Calculated properties

polar orthorhombic (Pca21) HfO2 with Y on 3.12% of the cation sites and F on 1.56% of the anion sites, stress-free, one quasi-random Hf31YO63F cell, single domain, axis 1 the long one and 3 along the polarization as counted from fluorite / r²SCAN (remark: not checked against measurements) / piezoelectric tensor component d33 -1.6 pm/V / piezoelectric tensor component d31 -3.6 pm/V / piezoelectric tensor component d32 -1.7 pm/V / piezoelectric tensor component d15 -3.2 pm/V / piezoelectric tensor component d24 6.5 pm/V / effective thin-film piezoelectric constant d33,f, clamped in plane, along c -3.12 pm/V
polar orthorhombic (Pca21) HfO2 with Sc on 9.38% of the cation sites and V on 9.38% of the cation sites, stress-free, one quasi-random Hf26Sc3V3O64 cell, single domain, axis 1 the long one and 3 along the polarization as counted from fluorite / HSE (remark: not checked against measurements; uncertain, as one strain is very soft; functionals disagree widely) / piezoelectric tensor component d33 -0.9 pm/V
zinc-doped wurtzite BeO (25% of cation sites), cell and ions relaxed to zero stress, one Be₃₆Zn₁₂O₄₈ SQS cell, single ferroelectric domain / r²SCAN (remark: not checked against measurements) / piezoelectric tensor component d33 2.1 pm/V / piezoelectric tensor component d31 -1.1 pm/V / piezoelectric tensor component d15 -1.6 pm/V / effective thin-film piezoelectric constant d33,f, clamped in plane, along c 1.46 pm/V
wurtzite GaN with Be on 4.17% of the cation sites and Si on 4.17% of the cation sites, stress-free, one quasi-random Ga44Be2Si2N48 cell, single domain / DFT-LDA (remark: the same calculation in r2SCAN+rVV10 missed its lab check) / piezoelectric tensor component d33 2.6 pm/V / piezoelectric tensor component d31 -1.4 pm/V / piezoelectric tensor component d15 -3.1 pm/V / effective thin-film piezoelectric constant d33,f, clamped in plane, along c 1.89 pm/V
polar orthorhombic HfO₂ whose cation sites are 3.12% Al and 3.12% Y, with 1.56% of the O sites vacant to compensate, unstressed, one Hf₃₀AlYO₆₃ special quasi-random structure, single-domain, long axis labelled 1, positive 3 along the polarization relative to the fluorite parent phase / r2SCAN+rVV10 (remark: not checked against measurements) / piezoelectric tensor component d33 -2.1 pm/V / piezoelectric tensor component d31 -3.5 pm/V / piezoelectric tensor component d32 -1.6 pm/V / piezoelectric tensor component d15 -2.7 pm/V / piezoelectric tensor component d24 7.5 pm/V / effective thin-film piezoelectric constant d33,f, clamped in plane, along c -3.57 pm/V
polar o-HfO₂ with 6.25% of the cations replaced by Tb and 1.56% of the O sites left vacant as compensation, unstressed, one Hf₃₀Tb₂O₆₃ special quasi-random structure, single-domain, long axis labelled 1, positive 3 along the polarization relative to the fluorite parent phase / DFT-LDA (remark: not checked against measurements) / piezoelectric tensor component d33 -2.7 pm/V / piezoelectric tensor component d31 -0.8 pm/V / piezoelectric tensor component d32 -2.1 pm/V / piezoelectric tensor component d15 -1.3 pm/V / piezoelectric tensor component d24 7.6 pm/V / effective thin-film piezoelectric constant d33,f, clamped in plane, along c -3.77 pm/V